HSE06 on r2SCAN geometries predicts that an In atom (bonded to 5 O at 2.10 to 2.22 Å) in amorphous phase of In-Ga-Zn-O with 5:1:6 cation stoichiometry (no defects, quench #7) (remark: such values missed their lab check, which had only other elements; a learned potential made the glass) has a ¹¹⁵In nuclear quadrupole coupling constant (C_Q) of 166 MHz.

DD-r2SCAN gives Zn on the In site paired with a missing In atom in cubic indium oxide (In sites: CN = 6 to O, d_avg = 2.18 Å, and CN = 6 to O, d_avg = 2.19 Å, M = 0 μB (q = -2), 1 μB (q = -3), metastable at q = -2) (remark: one charge is never the lowest (negative U); the pair isn't bound at some charges) a (2−/3−) defect level above the top of the valence band of 2.64 eV and a (2−/3−) defect level below the bottom of the conduction band of 0.88 eV.

r2SCAN with HSE06 band edges gives Co on the Zn site in Zn4SeS3 in P-43m, cubic (chemically ordered alloy) (remark: a further charge may be stable; this method missed its lab check) a lowest stable net charge of -1 e.

PBEsol on HSE06 geometries gives Ga on Mg's site next to Li on Mg's site in MgO in Fm-3m (charge -1, spin 1/2, about C2v symmetry, nucleus: O with 5 Mg at 2.05 to 2.12 Å and 1 Ga at 2.18 Å, 2.18 Å from the atom with the most spin, mean of 2 alike) (remark: this charge is never the stable one) a ¹⁷O isotropic hyperfine coupling constant of -109 MHz, an axial component of the ¹⁷O hyperfine tensor, (A∥ − A_iso)/2 of -9.08 MHz, an e²qQ/h for ¹⁷O of -1.41 MHz and an atomic spin population (Voronoi partitioning) of 0.069 electrons.

PBEsol ΔSCF on r2SCAN+rVV10 geometries gives an F atom (bonded to N; one of 3 alike) of intact adsorbed NF3 on clean (-111)-oriented monoclinic HfO2 surface (adsorbed at a surface density of 0.76 × 10¹⁴ per cm²) (remark: its lab check passed, but had no case like this; at best metastable, as a reacted form is lower; less sure, as electrons probably drifted into a level that the hole pulls down) an EB(F 1s) (adsorbate-free surface E_vac = 0, calibrated to one experimental line) of 693.77 eV.

r2SCAN on HSE06 geometries predicts that Mg on the Ti site paired with a missing O atom in rutile (titanium dioxide) (charge -1, spin 1/2, about C1 symmetry, nucleus: O with 2 Ti at 1.83 to 1.97 Å and 1 Mg at 1.97 Å, 1.97 Å from the atom with the most spin) (remark: in a test radical the isotropic part was over 25% off the all-electron value) has a ¹⁷O isotropic hyperfine coupling constant of 2.47 MHz and an axial component of the ¹⁷O hyperfine tensor, (A∥ − A_iso)/2 of -0.24 MHz.

HSE06 on r2SCAN geometries gives Ni_i at the Ga core of the full 60° dislocation in gallium arsenide (GaAs) in F-43m, cubic (Burgers vector 1/2⟨110⟩, line along ⟨110⟩, glide plane (111), core structure: glide set, with a 5/7 ring and a single period, one defect per 16.0 Å of line) (remark: not checked against measurements) a lowest-formation-energy charge state in the dislocation core, EF at midgap of 0.00 e, a thermodynamically stable defect charge state in bulk, midgap Fermi level of 0.00 e, a (0/-2) transition level above the bulk valence band maximum for the defect at the dislocation core of 1.02 eV and a charge transition level ε(+1/0) in the bulk, relative to the VBM of 0.60 eV.

transition-state theory with Eckart tunneling on ωB97M-V//ωB97X-D3(BJ) predicts that the gas-phase abstraction Ru(acac)3 + OH → Ru(CH3C(O)CHC(CH2)O)(acac)2 + H2O (acac: acetylacetonate) (remark: not checked against measurements; overstated, as the saddle lies below the reactants) has a log10 k_HPL at 100 °C (k in cm³/molecule/s) of -12.7, a log10 k_HPL at 200 °C (k in cm³/molecule/s) of -12.9, a log10 k_HPL at 300 °C (k in cm³/molecule/s) of -13.0 and a log10 k_HPL at 400 °C (k in cm³/molecule/s) of -13.0.

r²SCAN gives Mg substituting for Si at the coincidence interface of Si-terminated CoSi2(111) with β-Si3N4(0001) (substituting for Si 2.3 Å from the interface plane, one solute atom per 0.49 nm², matched at 4:1 surface cells, rotated by 0°, Si3N4 strained by -1.2% and -1.2%) (remark: not checked against measurements; an idealized interface, with no sites tried inside the Si3N4; depends on the coverage, as the cell is narrow) a bulk-to-segregation-site energy difference for the solute, substitutional in bulk CoSi2 as reference (negative = exothermic segregation) of -0.26 eV.

HSE06 on r2SCAN+rVV10 geometries predicts that the ML HfSe2/ML In2Te3 vdW heterostructure (In2Te3 in the polar α-In2Se3 phase) (2×2 on √3×√3R30°, polar layer lattice-matched by strain, shift on flipping the polar layer from P away from HfSe2 to P toward it) (remark: not checked against measurements) has a change in the HfSe2 valence band edge measured from the polar layer's valence band edge of -1.015 eV, a change in conduction band alignment (CBM of HfSe2 referenced to the polar layer's CBM) of -0.954 eV and a mean electrostatic potential shift Δφ at the atoms of HfSe2 minus that at the atoms of the polar layer of 0.998 V.

HSE gives O on the N site paired with a H interstitial defect in beta-silicon nitride (nitrogen site having 3 silicon neighbours, mean distance 1.74 Å, excess of spin-up over spin-down worth 0 μB at charge -2 and 1 μB at charge -3, charge -2 relaxed to a metastable form) (remark: it has rearranged away from the named sites; one charge is never the lowest (negative U); the pair isn't bound at some charges; from an extrapolated curve; such values missed their lab check) an E_rel (q = -3, from the q = -2 geometry) of 1.29 eV and a Huang–Rhys factor on the q = -3 potential energy surface, starting from the q = -2 structure of 29.

r²SCAN gives In migration by the vacancy mechanism in AuAl2 in Fm-3m (on Al's site, paired with a vacancy of Al, rich limits set by the pure elements or spontaneous vacancies, ignoring other compounds) (remark: this method missed its lab check; diffusion in real samples may be far faster) a Q with thermal equilibrium vacancies (Au-rich limit) of 2.09 eV and a Q with thermal equilibrium vacancies (Al-rich limit) of 2.82 eV.

rev-vdW-DF2 with spin-orbit coupling gives a bilayer of WSiGeN4 (N-Si-N-W-N-Ge-N from the bottom) on WSi2N4 in AbBcBbA CaAbAaC stacking (stacking order: bottom → top, anions: uppercase, in-plane lattices: strained to match) (remark: not checked against measurements) an E_VBM − E_vac (top-side vacuum, k at 0.03 of Γ→K) of -5.840 eV, a layer-projected weight of the valence band maximum (VBM) on layer 1 from the bottom of 7 %, a layer-projected weight of the valence band maximum (VBM) on layer 2 from the bottom of 93 %, a CBM at K vs. vacuum (top surface) of -4.138 eV, a share of the CBM partial charge density in layer 1 from the bottom of 100 % and a share of the CBM partial charge density in layer 2 from the bottom of 0.00 %.

rev-vdW-DF2//r2SCAN+rVV10 gives the reaction O-H* + Ta(NtBu)(NEt2)3 → O-Ta(NtBu)(NEt2)2* + HNEt2 (first ligand exchange) on α-Al2O3(0001), hydroxylated, 15.3 bridging OH groups/nm² (slab model with a 1.37 nm² lateral cell) (remark: r2SCAN+rVV10 missed its lab check on barriers) a transition-state energy relative to the adsorbed state of 1.10 eV, a relative energy of the transition state (zero = separated reactants) of 0.01 eV and a reverse barrier relative to an intermediate state of 0.21 eV.

ωB97M-V/SMD//B3LYP-D4 predicts that aqueous-phase B–O cleavage of the borosilicate glass model B(OH)2–OSi(OH)3 by the H3PO4/H3O⁺ combination (3 additional explicit water molecules, 1 M preassociated etchant, associative pathway) (remark: this method missed its lab check) has an Eel(TS1, B-O formation) − Eel(separated reactants) of -27.4 kJ mol⁻¹, an electronic energy of adduct IM1 with respect to the separated reactants of -39.2 kJ mol⁻¹, an electronic energy ΔE of the second TS (transfer of H) measured from the separated reactants of -12.9 kJ mol⁻¹, an electronic energy of the adduct intermediate IM2 with respect to the separated reactants of -19.4 kJ mol⁻¹ and a ΔE(TS3, B–O cleavage) relative to isolated reactants of -22.0 kJ mol⁻¹.

HSE06 on r2SCAN geometries predicts that an O atom (bonded to 2 In and 1 Ga; 2.89 Å from the defect) at an O vacancy with one H 2.0 Å away (charge -1; as H on metal; the missing O was bonded to 3 In and 1 Ga; the metals nearest to the vacant site are Ga at 1.8 Å, In at 1.8 Å, In at 2.2 Å, In at 2.4 Å and Ga at 3.8 Å) in amorphous phase of In-Ga-Zn-O with 3:2:1 cation stoichiometry (remark: such values missed their lab check; a learned potential made the glass; it may ionize in a larger cell; metals trap two of the electrons, and in HSE06 such forms are almost never as stable as charge +1) has a ¹⁷O NMR quadrupolar coupling parameter C_Q of 5.31 MHz.

r2SCAN+rVV10 gives the reaction C-C + HBr → C-Br + H-C of one molecule with one C-C bond in a-C:H with a hydrogen content of 36 at.% (simulation cell C96H54) (at one 1.58 Å bond picked for a low transition state, with the attacked C bonded to 4 C, and the leaving C to 1 H and 2 C at angles of 110° and 125° to the bond) (remark: barely checked against measurements; the glass is a bond-switching model; probably about 0.2 eV too low, to judge by coupled cluster on molecules; the molecule is no longer intact at the start; a higher saddle may lie on the way) an ETS − E(lowest state of the molecule beside the bond) of 1.83 eV.

PBEsol ΔSCF on r2SCAN+rVV10 geometries gives a surface O atom (bonded to H and 2 La, and to Si of the adsorbate; donating an H bond to O; 0.2 Å above the adsorbate-free surface's top heavy atom) beside the adsorbed product of the step O-H* + Si2Cl6 → O-Si(SiCl3)Cl2* + HCl (SiCl3 = trichlorosilyl) on hydroxylated (0001) surface of hexagonal La2O3 with 10.0 OH groups per nm² (adsorbed at a surface density of 0.83 × 10¹⁴ per cm²) (remark: its lab check passed, but had no case like this; one of several forms of this termination; the surface is metastable, as it has a lower form; the substrate's O line converged slowly; the product may have lower forms; a little less sure, as it converged slowly) an O 1s binding energy shift relative to the substrate peak of 2.97 eV.

r2SCAN+rVV10 on rescaled r2SCAN geometries gives He hopping between interstitial positions in titanium aluminum carbide (Ti2AlC) in P6_3/mmc, hexagonal (remark: not checked against measurements) a migration energy for three-dimensional diffusion excluding zero-point energy of 3.97 eV and a 3D diffusion barrier with r2SCAN zero-point correction of 4.03 eV.

DD-RSH-CAM gives B on P's site in InAl3P4 in P-43m (an ordered alloy) a zero-phonon line for hole capture in charge state -2 of 1.28 eV, a reorganization energy for hole capture by the q = -2 defect of 0.28 eV, an average phonon energy ⟨ħω⟩ for hole trapping at a defect of charge -2 of 44 meV, a S (Huang–Rhys, lower bound) for h⁺ capture at q = -2 of 6.3, a crossing-point barrier for nonradiative multiphonon hole capture by the center in charge state -2 of 0.91 eV and a vertical emission energy for radiative hole capture by the -2 state of 1.01 eV.

binary-encounter-Bethe (BEB) theory on G0W0 levels//ωB97X-D3(BJ) predicts that gaseous SnMeBr3 (name: tribromo(methyl)tin) (remark: not checked against measurements) has an electron-impact ionization rate constant (Maxwellian EEDF, Te = 2 eV) of 5.7e-16 m³/s, an electron-impact ionization rate constant (Maxwellian EEDF, Te = 3 eV) of 4.9e-15 m³/s, an electron-impact ionization rate constant (Maxwellian EEDF, Te = 5 eV) of 3.2e-14 m³/s and an electron-impact ionization rate constant (Maxwellian EEDF, Te = 10 eV) of 1.6e-13 m³/s.

r2SCAN+rVV10 predicts that the Ag/o-Hf0.5Zr0.5O2/Ag stack in short circuit ((001)-oriented Pca2_1 film, (110)-oriented metal) (single-domain ordered-alloy slab with 8 cation planes, face-centered cubic silver strained to match it, abrupt contacts, P = 0 for cubic fluorite, planes indexed in the direction of P) (remark: not checked against measurements; the electrode is strained by up to 6.8%; an electrode reconstructed) has a Bader charge averaged over the cations in cation plane 7 of 2.67 e and a Bader charge averaged over the cations in cation plane 8 of 2.51 e.

ωB97X-D3(BJ) predicts that the reactant complex of the gas-phase protolysis Ti(NH2)2F2 + NH3 → Ti(NH2)3F + HF (singlet) has a r_H–F (bond formed during the reaction) of 2.47 Å and a Mayer bond order of the new H–F bond made by the reaction of 0.00.

r²SCAN predicts that a Ga atom (with a share of the trapped electrons; neighbours O at 1.87, 1.91 and 1.91 Å; nearest metal Ga at 2.52 Å; 2.47 Å from the defect) at interstitial H (charge -1; as a hydroxyl; nearest metals Zn at 2.3 Å, Ga at 2.5 Å, Ga at 3.1 Å, Zn at 3.4 Å and Ga at 3.4 Å) in amorphous Ga-Zn oxide (Ga:Zn = 2:1) (remark: a learned potential made the glass; metals trap two of the electrons) has a defect-induced increase in the s-electron population of the atom's sphere of 0.06.